Calculated properties

monoclinic BiVO₄(010)/monoclinic LuNbO₄(010) heterojunction by r2SCAN+rVV10 with HSE06 band edges → VBO (film relative to the substrate) 0.985 eV, CBO (film relative to the substrate) -1.08 eV